Simulation summary

## IrRuLa₂P₂O₂ (P-4m2, No. 115), neutral P antisite on the Ir site (P(Ir)), 32-atom cell, from the pure elements
GGA-PBEsol results
ΔE_f: 2.81 eV

## (001) bcc Ta surface, 11.5 Å film
r2SCAN+SOC results
work function φ: 3.83 eV
observed: work function 4.15 eV (single crystal, (001) face)

## (010) YbBr₂ surface (Pbcn, No. 60), 8.1 Å film
HSE06 hybrid DFT results
⟨d_NN⟩: 2.843 angstrom
vertical distance between the film's topmost and bottommost nuclei: 6.616 angstrom
minimum interatomic distance: 2.812 angstrom

## InZr₃, film with its surfaces parallel to the (0001) planes, about 10 Å thick
HISS results
work function φ: 4.10 eV

## Zn₂IrY₈ (C2/m, No. 12)
r2SCAN meta-GGA results
lattice parameter along the a axis: 17.67 angstrom
b lattice parameter: 5.113 angstrom
unit-cell parameter c: 6.719 angstrom
mass density: 5.857 g/cm³
⟨d_NN⟩: 2.879 angstrom
β angle of the conventional unit cell: 105.0 °

## TaGaO₄ (I4₁md, No. 109), neutral Ta antisite on the Ga site (Ta(Ga)), 48-atom cell, from the pure elements
DFT-LDA results
remark: doubtful: it includes the strain energy of another functional's geometry
ΔE_f: -1.71 eV

## (110) V₃C surface (Cmcm, No. 63), 8.4 Å film
HSE06 hybrid DFT results
calculated E_g: 0.00 eV

## beta-NaFeO2-type MgSiN₂, Mo substituting for Mg (Mo(Mg)), 1 in 8
r2SCAN+rVV10 results
total spin magnetic moment of the cell: 2 μ_B
highest spin moment of any atom: 1.129 μ_B

## Al₂Pd₄TiHf (P-6m2, No. 187)
GGA-PBEsol results
electronic DOS in a window of about ±0.2 eV centered on the Fermi energy: 0.650 states/eV per atom
VRH shear modulus G: 50.15 GPa
E_Hill: 136.7 GPa
elastic constant C11: 254.4 GPa
elastic constant C12: 131.2 GPa
elastic constant C13: 112.9 GPa

## RuAgSn4 (Fmmm), Bi substituting for Sn, 1 in 16
r2SCAN meta-GGA results
electronic DOS in a window of about ±0.4 eV centered on the Fermi energy: 0.333 states/eV per atom

## PdBaO₃ (C2/m, No. 12)
HSE06 hybrid DFT results
remark: doubtful
average electron effective mass: 1.07 mₑ

## Ga2SnI6 (R3), sheet, 4 layers
HISS results
electron affinity χ: 3.41 eV

## (100) FeMnSi₂ surface (P2₁, No. 4), 8.9 Å film
r2SCAN meta-GGA results
remark: doubtful: it includes the strain energy of another functional's geometry
surface energy per unit area: 1.87 J m⁻²

## (101) ZnAu₂At₄ surface (I-42m, No. 121), 11.4 Å film
HSEsol results
calculated E_g: 1.82 eV

## AlYO₃, film with its surfaces parallel to the (010) planes, about 11 Å thick (on the ordered crystal's own axes), with S for the outermost O
HSE06 hybrid DFT results
calculated direct gap E_g,dir: 3.088 eV

## Y2Sc3GaN6 (C2/m)
r2SCAN meta-GGA results
mean atomic volume: 12.3 Å³ per atom